Computed values

With r2SCAN meta-GGA, we obtain for Ag on Ge's site in diamond-cubic Ge [Fd-3m] (at the measured lattice, charge +1, atom: Ag with 4 Ge at 2.43 to 2.50 Å, part of the defect) (remark: the ground state's spin is unsure) a Bader charge of Ag (ground state) of -0.24 e.
Calculations on the gas-phase protolysis Mo(CH2CHCH2)Cp(CO)2 + (CH3)3CNH2 → Mo((CH3)3CNH)Cp(CO)2 + CH3CHCH2 with r2SCAN-D4//ωB97X-D3(BJ) (remark: the same calculation in ωB97M-V missed its lab check on activation energies) yield an activation enthalpy at 298 K (from separated reactants, singlet path) of 97.2 kJ/mol.
Calculations on an ordered monolayer of the thiol C10H5F17S (R-SH → RS* + ½ H2, R = 1H,1H,2H,2H-perfluorodecyl) on bare Cu(110) (3.19 molecules per nm², 2 per cell) with rev-vdW-DF2 (remark: this kind of calculation missed its lab check; without the metal adatoms that real thiolates bind; such changes were mostly too negative; a thicker slab binds a little more weakly) yield a change in work function on coating of 0.68 eV.
With transition-state theory on r2SCAN+rVV10, we obtain for the reaction Si-O + H2O → Si-OH + H-O of one molecule with one Si-O bond in amorphous TiSi2O6 (at one 1.64 Å bond picked for a low product, with the attacked Si bonded to 4 O, and the leaving O to 1 Si and 1 Ti at an angle of 140° to the bond) (remark: not checked against measurements; a learned potential made the glass; other bonds change too; may be several orders of magnitude too high; the search is unsure in glasses with a metal; includes the molecule's move from another atom, where it may react more easily; no tunnelling or back reaction) a log10 of the rate constant in s⁻¹ (once the molecule is beside the bond, 25 °C) of -5.9.
Calculations on the reaction HCOOH* → HCOO* + H* on Rh(111) precovered with 1.9 acac per nm² (1.57 nm² cell, acac: acetylacetonate) with rev-vdW-DF2 (remark: this method missed its lab check on clean surfaces' barriers; any barrier to entering the layer is left out) yield an energy of the transition state relative to the gas-phase reactant of -0.53 eV.
With HSE06-D3(BJ)//r2SCAN+rVV10, we obtain for the reaction Sr* + F* + SiI4(g) → SrI* + SiFI3(g) at a top Sr atom (originally bonded to 7 F) on (111) SrF₂ surface (cell area 1.29 nm²) (remark: not checked against measurements) a reaction energy of the ligand's uptake of -0.89 eV.
With optB88-vdW//rev-vdW-DF2, we obtain for H scission step BH₂OC(CF₃)(CHC(CF₃)(O))* → BHOC(CF₃)(CHC(CF₃)(O))* + H* on the (211) facet of Ir (remark: the same calculation in rev-vdW-DF2 missed its lab check; a bond is so stretched that an adsorbate may be little more than its pieces; a lower, chelated state may have been missed; the barrier may be far too high, as the path may not begin at the reactant's lowest pose) an activation barrier from the adsorbed reactant of 0.30 eV.
Calculations on an O atom (neighbours Ga at 1.97 Å (which has 4 O), Zn at 1.97 Å (4 O), Ga at 1.98 Å (4 O), Zn at 2.13 Å (4 O); 2.61 Å from the defect) at an O vacancy holding two H (charge 0; as two H on metals; the missing O was bonded to 2 Ga and 1 Zn; nearest metals Ga at 1.8 Å, Zn at 2.0 Å, Zn at 3.0 Å, Zn at 3.1 Å and Ga at 3.2 Å) in gallium zinc oxide (amorphous, 1 Ga per 1 Zn) with LAK ΔSCF on r2SCAN geometries (remark: not checked against measurements; a learned potential made the glass; includes a lasting rearrangement of the glass) yield a core-level O 1s binding-energy shift (relative to its element's mean in the defect-free film) of 0.43 eV.
With HSE06-D3(BJ)//r2SCAN+rVV10 with a CCSD(T) cluster correction, we obtain for the etch step (*O)3SiF + HCl(g) → (*O)2SiClF + *OH (HCl breaking the Si-O back bond; once the site has reacted with 1 HF) on bare α-quartz SiO₂(0001), dangling bonds closed as Si–O–Si bridges (in-plane cell area of 1.44 nm²) (remark: r2SCAN+rVV10 missed its lab check on barriers) an activation barrier (from the adsorbed state) of 1.63 eV, a transition-state energy (relative to the separated reactants) of 1.41 eV, a reverse barrier of 0.47 eV and an overall barrier (largest rise from any state to a later one) of 1.63 eV.
With r2SCAN meta-GGA, we obtain for substitutional Ti on the Ga site in luzonite-type Ga₀.₇₅Al₀.₂₅As (atomically ordered alloy) a Bader charge of the Ti atom (defect charge +1) of 1.57 e, a Bader charge of the Ti atom (defect charge 0) of 1.47 e and a Bader charge of the Ti atom (defect charge -1) of 1.28 e.
Calculations on the gas-phase oxidative addition CuCp + H2O → CuHCp(OH) with ωB97M-V//ωB97X-D3(BJ) (remark: this method missed its lab check on activation energies) yield an activation enthalpy at 298 K (from separated reactants, singlet path) of 96.6 kJ/mol.
Calculations on near-interface V_O, amorphous Al₂O₃ on 1L MoS₂ (z = 2.1 Å into a-Al₂O₃ (z = 0 at interface 1), bonding neighbors: 3 Al) with HSE06+D3(BJ) (remark: one site in one model; a nearby site is lower; a lower state of another sort isn't counted; includes a wider rearrangement of the stack; not converged with the cell's size; an unsure charge correction; a lower structure may be missing; this method missed its lab check) yield an effective correlation energy U (charge +1) of -1.40 eV.
With RPBE//rev-vdW-DF2, we obtain for the reaction Ru(Me-amd)2(CO)2* → Ru(Me-amd)2(CO)* + CO* on Ru(10-15) precovered with 5.9 Al per nm² (1.69 nm² cell, Me-amd: N,N'-dimethylacetamidinate) (remark: only an estimate, as no saddle converged; further bonds break past the saddle) an activation barrier from the adsorbed reactant of 0.27 eV and an energy of the transition state relative to the gas-phase reactant of -0.76 eV.
Calculations on substitutional Y on the La site in A-type La₂O₃ (in the q = 0 charge state) with r2SCAN meta-GGA yield a Bader charge of O (mean over 2 atoms 2.2 Å from the defect's centre) of -1.39 e, a Bader charge of O (mean over 2 atoms 2.3 Å from the defect's centre) of -1.38 e, a Bader charge of O (mean over 3 atoms 2.7 Å from the defect's centre) of -1.45 e, a Bader charge of La (mean over 6 atoms 3.8 Å from the defect's centre) of 2.08 e, a Bader charge of O (one atom 3.8 Å from the defect's centre) of -1.36 e and a Bader charge of La (one atom 3.9 Å from the defect's centre) of 2.08 e.
Calculations on the reaction O(surface) + F2(g) → 2 F(surface) + 1/2 O2(g) on fluorinated m-ZrO₂(001) [7.5 bridging F nm⁻², 1.9 O nm⁻² → 2 F each] (cell area 1.07 nm²) with rev-vdW-DF2//r2SCAN+rVV10 (remark: not checked against measurements; a rebuilt layer, which a real surface needn't reach) yield a mean reaction energy (from zero up to this coverage) of -4.58 eV.
Calculations on an ordered monolayer of the thiol C4H10S (R-SH → RS* + H*, R = butyl, H* on a surface anion) on adsorbate-free RuO₂(110) (surface density 3.4 molecules per nm², 2 in each cell) with BEEF-vdW on rev-vdW-DF2 geometries (remark: this kind of calculation missed its lab check; r2SCAN+rVV10's magnetism here may be an artefact; such changes were mostly too negative; without spin, though the layer may be magnetic) yield a change in work function on coating of -0.75 eV.